DFT results

With RPBE//r2SCAN+rVV10, we obtain for the ligand transfer F* + Si(CH3)4 → CH3* + SiF(CH3)3, which hands CH3 to a top Hf atom (originally bonded to 5 F and 3 O) on F-covered monoclinic HfO2(-111), 18.3 F atoms/nm² (lateral cell area of 1.31 nm²) (remark: not checked against measurements; other bonds change too; the product has a lower form; the starting site has a lower form; the surface is metastable, as it has a lower form) a reaction energy (from the separated reactants to the separated products) of 1.64 eV and a desorption energy of the gaseous product of -0.51 eV.
Calculations on the reaction CH2CCO* → CH2C* + CO* on Rh(111) with harmonic transition-state theory on r2SCAN+rVV10//rev-vdW-DF2 (remark: the same calculation in rev-vdW-DF2 missed its lab check on barriers; the slab's lower magnetic state isn't used) yield a log10 of the forward rate constant in s⁻¹ (200 °C) of 12.2, a log10 of the forward rate constant in s⁻¹ (300 °C) of 12.3, a log10 of the forward rate constant in s⁻¹ (400 °C) of 12.5, a log10 of the backward rate constant in s⁻¹ (300 °C, per site at unit coverages) of 0.0 and a log10 of the reaction probability per collision from the gas (300 °C) of 0.0.